InGaZnO4 (P2/m), Ir on Ga's site, Ga and Zn ordered in rows, charge 0, spin 1, about Cs symmetry, nucleus: Ir with 5 O at 2.02 to 2.10 Å, part of the defect and with the most spin by HSE06 (remark: transition-metal guests' couplings missed their lab check; much of the isotropic part may be the PAW potential's error; the PAW potential made test molecules' isotropic parts too large; the orbital term is left out, and may be large; the isotropic part lacks core polarization; in a test radical the isotropic part was over 25% off the all-electron value) -> smallest-magnitude principal component of the Ir-193 HFC tensor -29.5 MHz, principal value of A(¹⁹³Ir) of intermediate magnitude -39.9 MHz, largest-magnitude principal component of the Ir-193 HFC tensor -101 MHz